DFT results

## Ti<sub>6</sub>Sn<sub>2</sub>N in Fm-3m, #225
r²SCAN results
average volume per atom: 16 Å³/atom